Within r2SCAN+rVV10, a gain peak (mostly the antisymmetric deformation of CH3 bonded to O) in the infrared difference spectrum (after less before, reacting groups only, field normal to the surface, 20 cm-1 line width) of the step O-H* + SiPh(OMe)3 → O-SiPh(OMe)2* + MeOH on (0001)-oriented α-Al2O3 with a hydroxylated surface (15.3 bridging OH sites/nm²) (1.4 nm² per periodic cell) (remark: such values missed their lab check in r2SCAN+rVV10; the product may have lower forms) is found to have a harmonic frequency of 1490 1/cm. Within HSE06 at r2SCAN's lattice, a complex of germanium on the gallium site and phosphorus on the nitrogen site in wurtzite GaN in P6_3mc (charge +1, Cs symmetry, local vibrational mode: the 3rd highest of 3, in a phonon gap) (remark: its lab check passed, but had no case like this) is found to have a harmonic vibrational frequency of 466 1/cm. The band of the antisymmetric As-H stretch of AsH2 bonded to Si (one mode per cell) at the reacting site after the step AsH3(g) → AsH2* + H* (at an adatom and the nearest rest atom (bare Si and bare Si)) on bare Si(111)-2×2 with adatoms (1.5 nm² per periodic cell) was studied in DFT-PBEsol (remark: the product may have lower forms), where its harmonic frequency equals 2115 1/cm. The band of the O-H stretch of OH bonded to Si (2 modes per cell) at the reacting site after the step O-H* + O-MoOCl3* → (O)2MoOCl2* + HCl (earlier: MoOCl4 binds at O-H and loses Cl as HCl) on amorphous SiO2 with 4.1 OH per nm² (1.5 nm² cell) was studied in r2SCAN+rVV10 (remark: such values missed their lab check in r2SCAN+rVV10; one small patch, and a learned potential made the glass; the product may have lower forms), where its intensity-weighted band centre (harmonic) equals 3845 1/cm, its anharmonic vibrational frequency in the Morse approximation equals 3659 1/cm and its harmonic frequency with H replaced by D equals 2800 1/cm. The band of the antisymmetric Al-C stretch of CH2 bonded to Al and C (mixed with the bend of OH bonded to Al and Hf; one mode per cell) at the reacting site after the step O-H* + AlEt3 → O-AlEt2* + C2H6 on hydroxylated m-HfO2(-111) with 2.3 terminal and 2.3 bridging OH groups per nm² (1.3 nm² per periodic cell) was studied in DFT-PBEsol (remark: such values missed their lab check in r2SCAN+rVV10; the product may have lower forms), where its harmonic frequency equals 628 1/cm. Within DFT-PBEsol, the band of the wag of NH2 bonded to Hf and Si (mixed with the twist of NH2 bonded to Hf and Si; the highest in wavenumber of 3 such; one mode per cell) at the reacting site before the step N-H* + N-HfCl3* → (N)2HfCl2* + HCl (earlier: HfCl4 binds at N-H and loses Cl as HCl) on β-Si3N4(0001) with 6.0 NH2/nm² and 6.0 NH/nm² (1.5 nm² per periodic cell) (remark: such values missed their lab check in r2SCAN+rVV10) is found to have a harmonic frequency of 899 1/cm. Within PBEsol at r2SCAN's lattice, a complex of scandium on the silicon site and fluorine at an interstitial site in 4H-SiC in P6_3mc (4H polytype, charge 0, C1 symmetry, local vibrational mode: the only one, mainly a stretch of C-F) is found to have a harmonic vibrational frequency of 1009 1/cm. Nitrogen on the oxygen site in tetragonal SnO (charge -1, S4 but nearly D2d symmetry, local vibrational mode: the only one, 2-fold degenerate) was studied in RPBE at r2SCAN's lattice (remark: its lab check passed, but had no case like this), where its harmonic vibrational frequency equals 555 1/cm. Within r2SCAN+rVV10, the band of the O-H stretch of weakly hydrogen-bonded OH bonded to Ge (2 modes per cell) at the reacting site after the step O-H* + SiMe3(NMe2) → O-SiMe3* + HNMe2 on Ge(100)-(2×1), with one OH and one H on each dimer, and every OH on the same side of the row (1.3 nm² cell) (remark: the product may have lower forms) is found to have a harmonic IR band position for out-of-plane polarization of 3675 1/cm and a harmonic frequency for in-plane polarization of 3669 1/cm. The band of the antisymmetric deformation of CH3 bonded to three Mo (the higher in wavenumber of 2 such; one mode per cell) at the reacting site after the step GaMe3 → GaMe2* + Me* on bare Mo(110) surface (1.1 nm² per periodic cell) was studied in rev-vdW-DF2 (remark: such values missed their lab check in r2SCAN+rVV10; the product may have lower forms), where its harmonic frequency equals 1305 1/cm. A complex of aluminum on the zinc site and hydrogen at an interstitial site in zinc-blende ZnS in F-43m (charge 0, C3v symmetry, local vibrational mode: the 2nd highest of 5, a bend or wag of H across its bond to Al, 2-fold degenerate) was studied in RPBE at r2SCAN's lattice, where its ω_harm (64-site cell, 1 k-point) equals 872 1/cm. Within r2SCAN+rVV10, the band of the antisymmetric N-C stretch of CH3 bonded to N (mixed with the rock of CH3 bonded to N; the higher in wavenumber of 2 such; 4 modes per cell) at the reacting site after the step Hf(NMe2)4 → Hf(NMe2)3* + NMe2* on bare Ru(0001) (1.0 nm² cell) (remark: such values missed their lab check in r2SCAN+rVV10; the product may have lower forms) is found to have an intensity-weighted band centre (harmonic) of 1166 1/cm.